monoclinic Cu₂FeF₆ (P2₁/c) by r²SCAN+U → copper electric field gradient (Vzz) -21.8 ×10²¹ V/m², asymmetry parameter of the electric field gradient at Cu 0.24, absolute value of the nuclear quadrupole coupling constant of copper 116 MHz, highest Cu NQR frequency 58.4 MHz, iron electric field gradient (Vzz) 15.8 ×10²¹ V/m², asymmetry parameter of the electric field gradient at Fe 0.31
Cs2LiGaAs2 (Ibam) by r²SCAN + SOC → valence-band spin splitting 0.00 meV, valence-band linear Rashba/Dresselhaus spin-splitting coefficient 0.00 eV Å, conduction-band spin splitting 0.00 meV, spin-splitting coefficient α for conduction electrons 0.00 eV Å
Ruddlesden–Popper Sr₂FeO₃F by r²SCAN+U → maximum spin moment within an atomic sphere 3.78 Bohr magnetons
B2 HoMg by r2SCAN (remark: metallic, and in good metals electrons carry most of the heat) → B/G 1.91, longitudinal sound velocity vL 3.62 km s⁻¹, transverse sound velocity 2.01 km s⁻¹, Debye velocity 2.24 km s⁻¹, characteristic Debye temperature Θ 222 K, minimum phonon thermal conductivity 0.47 W/m-K
monoclinic Li₅GaS₄ (P2₁/m) by r²SCAN shifted to the HSE06 gap → refractive index extrapolated to infinite wavelength 2.09, clamped-ion dielectric permittivity ε(∞) 4.36, index of refraction n for 589 nm light 2.16, long-wavelength birefringence 0.035, Δn(589 nm) 0.041, Abbe coefficient 23
tetragonal Sc₅Mg₂Cu₂In (P4/mbm) by r2SCAN → product of resistivity and electron mean free path along the least favourable axis 33.6 ×10⁻¹⁶ Ω m²
trigonal Zr₃Br₄Cl₂ (P3m1) by r²SCAN+rVV10 → electron band mass 0.76 m₀
orthorhombic Y(SeH)Se (Pmn2₁) by HSE06 → calculated E_gap 2.43 eV
orthorhombic MnCo (Imma) by r2SCAN → plasma frequency 5.19 eV, RMS Fermi velocity 5.25 ×10⁵ m/s, figure of merit ρ0λ 11.6 ×10⁻¹⁶ Ω m², lowest plasma frequency ωp 4.99 eV, largest principal plasma frequency 5.46 eV, ρλ product along the best axis 8.52 ×10⁻¹⁶ Ω m²
rhombohedral CmZn₃As₃ (R3̄) by r2SCAN → formation energy -0.64 eV per atom
Zn2InSbO6 (R3) by r2SCAN → absolute value of the nuclear quadrupole coupling constant of antimony 7.31 MHz, highest Sb NQR frequency 2.19 MHz
Y2PtAgGa4 (Amm2) by r2SCAN → imaginary part of the dielectric constant due to interband transitions at 0.5 eV 40, imaginary part of the dielectric constant due to interband transitions at 0.75 eV 29, imaginary part of the dielectric constant due to interband transitions at 1 eV 34, imaginary part of the dielectric constant due to interband transitions at 1.25 eV 33, imaginary part of the dielectric constant due to interband transitions at 1.5 eV 27, imaginary part of the dielectric constant due to interband transitions at 2 eV 20
orthorhombic SnOF₂ (Pca2₁) by r²SCAN+rVV10 shifted to the HSE06 gap → refractive index extrapolated to infinite wavelength 1.70, clamped-ion dielectric permittivity ε(∞) 2.90, index of refraction n for 589 nm light 1.73, long-wavelength birefringence 0.009, Δn(589 nm) 0.009, Abbe coefficient 38
rhombohedral Ta₁₂V (R3̄m) by r2SCAN → average volume of tantalum atoms by Bader partitioning 18.6 Å³, average volume of vanadium atoms by Bader partitioning 12.9 Å³
Bi2SnF8 (C2/m) by r²SCAN shifted to the HSE06 gap → E_onset (direct absorption, α = 1/μm) 5.67 eV, calculated onset energy in excess of the band gap Eg 0.37 eV, E_onset (direct absorption, α = 10/μm) 5.86 eV, direct contribution to the absorption coefficient at 589 nm 0.00 per μm, limiting efficiency of a 0.5-micrometre-thick solar cell based on the direct absorption spectrum 0.0 %
CuAg4Zn5 (P4/mmm) by r2SCAN → atomic volume 14.9 Å³ per atom
orthorhombic Mn₃Pt₅ (Cmmm) by r2SCAN → nearest-neighbour bond length d(Mn–Pt) 2.68 Å
cubic Pr₃Os₄Ge₁₃ (Pm3̄n) by r2SCAN → partial DOS of Pr 5d states at EF per eV and Pr atom 0.36, partial DOS of Os 5d states at EF per eV and Os atom 0.66, partial DOS of Ge 4s states at EF per eV and Ge atom 0.035, partial DOS of Ge 4p states at EF per eV and Ge atom 0.30
hexagonal KScO₂ (P6₃/mmc) by r2SCAN → density of states effective mass for electrons 2.0 m₀, 300 K effective density of conduction-band states NC 7.1e+19 cm⁻³, E_CB2 − E_CB1 0.31 eV, effective mass of a hole (m*h) 2.0 m₀, mdh* 7.0 m₀, effective density of states for holes at T = 300 K 4.7e+20 cm⁻³
tetragonal YFeBC (P4/nmm) by r2SCAN → atomic volume 12.5 Å³ per atom
rhombohedral BaMgAu₄Zn₂ (R3̄m) by r2SCAN → N(EF) 0.35 per eV per atom
ZnAuF5 (P-1) by r2SCAN → elastic constant C44 36.0 GPa, elastic constant C55 21.6 GPa, elastic constant C66 18.1 GPa, elastic constant C14 10.5 GPa, elastic constant C15 -2.9 GPa, elastic constant C16 -1.4 GPa
triclinic V₇Sb₃O₂₄ (P1) by HSE06 → calculated E_gap 2.32 eV
orthorhombic Ni₂ZrGe (Cmcm) by r2SCAN → Ge 4p orbital occupancy per atom 3.2, centre of gravity of the occupied Ge 4p states with respect to the Fermi energy -3.88 eV
rhombohedral ZnCr₃(SO₄)₆ (R3) by r²SCAN+U → G 38.2 GPa, modulus of elasticity in tension 94.3 GPa, Poisson's ratio 0.24, volumetric mass density 3.12 g/cm3, bulk modulus 59.1 GPa, universal elastic anisotropy (AU) 0.33
tetragonal Mg₂Cu₂In (P4/mbm) by r2SCAN → Cu 3d orbital occupancy per atom 9.8, centre of gravity of the occupied Cu 3d states with respect to the Fermi energy -3.36 eV, In 5s orbital occupancy per atom 1.5, centre of gravity of the occupied In 5s states with respect to the Fermi energy -5.79 eV, In 5p orbital occupancy per atom 3.1, centre of gravity of the occupied In 5p states with respect to the Fermi energy -3.03 eV
orthorhombic ScIr₆Ga₅ (Immm) by r2SCAN → scandium electric field gradient (Vzz) -0.27 ×10²¹ V/m², asymmetry parameter of the electric field gradient at Sc 0.54, absolute value of the nuclear quadrupole coupling constant of scandium 1.41 MHz, highest Sc NQR frequency 0.293 MHz
tetragonal Y₂Cu₃ZnGe₄ (P4̄m2) by r2SCAN → unscreened plasma energy of the conduction electrons 4.36 eV, minimum principal-axis bare plasma energy ħω_p,min 2.44 eV, lowest plasmon frequency 15.41 eV, αs (opaque sample) 43 %, visible transmittance T_vis at a film thickness of 10 nm 20 %, hyperbolic spectral bandwidth Δ(ħω) 0.00 eV
tetragonal Ca₆As₃O₂ (I4/mmm) by r2SCAN → formation energy -1.98 eV per atom
monoclinic C₈H₆N₂O₃ (P2₁/c) by HSE06 → calculated E_gap 2.81 eV
tetragonal Li₂EuYF₈ (I4̄) by r2SCAN → E_VBM − E_VBM(opposite spin) 1.43 eV, width of the fully spin-polarized energy window above the CBM 3.75 eV
pyrochlore Eu₂Ir₂O₇ by r2SCAN → optical absorption per unit volume of a small spherical particle in water between 400 and 700 nm 1.3 μm²/μm³, optical absorption per unit volume of a small spherical particle in water between 700 and 1350 nm 25 μm²/μm³